[DFT (PBEsol)] cubic Cs2NaRhF6 in No. 225, +1.5% (001) biaxial strain: static dielectric constant = 7
[DFT (PBEsol)] Sc2S2Te in Immm, +1.5% biaxial strain in the (100) plane: theoretical band gap = 0.4 eV
[DFT (PBEsol)] RbCdBiI6 in P312, at 3 GPa (remark: without LO-TO splitting): highest zone-center phonon = 144 cm⁻¹
[DFT (r2SCAN)] tetragonal K2Na2Cd4Bi3As in No. 107: volume = 30 Å³ per atom
[DFT (r2SCAN)] double perovskite MgLa2GeO6, +3% [11-20] uniaxial strain, lateral dimensions fixed: lowest optical phonon at the zone centre (negative if imaginary) = 54.19 cm⁻¹, mean electronic relative permittivity = 4.377, long-wavelength refractive index (mean over directions) = 2.092
[DFT (PBEsol)] monoclinic Au2AgPdIn2 in No. 5: Poisson's ratio (Hill average) = 0.405, longitudinal speed of sound in a polycrystal = 3.472 km/s, transverse speed of sound in a polycrystal = 1.391 km/s, elastic Debye temperature = 179.9 K
[HSE12s] monoclinic LaScNi2Ga2 in No. 12: density of states within about 0.4 eV of the Fermi level = 0.651 states/eV per atom
[DFT (r2SCAN)] rhombohedral PdPbF6 in No. 148, +1% (0001) biaxial strain: static dielectric constant = 10